crystal & system & functional & remark & energy measured from the monoclinic (P21/c) bulk and a reservoir of free H$_{2}$O at 0 K [meV per cation] \\
\hline
freestanding HfO$_{2}$ membrane with (111) faces and 5 cation layers, derived from the centrosymmetric Pbcn polymorph & indexed with a = 4.9 Å, b = 5.7 Å, c = 5.2 Å, coverage of 2 H$_{2}$O per 48 Å² on each surface & r2SCAN on r2SCAN+rVV10 geometries & not checked against measurements; it may have no barrier to the lower form; only metastable & 166.7 \\